First-principles data

| formula | space group | functional | average electron effective mass [mₑ] |
|---|---|---|---|
| trigonal BaSr4Ta4O15 | P3m1 | DFT-r2SCAN | 0.86 |